Sr2NiO4 (space group #139) by DFT (r2SCAN) → mean energy of the filled oxygen p states -1.87 eV
Sr9LaNi5O20 (space group #65) by DFT (r2SCAN) → mean energy of the filled oxygen p states -2.02 eV
Cs2NiO3 (space group #63) by DFT (r2SCAN) → mean energy of the filled oxygen p states -2.49 eV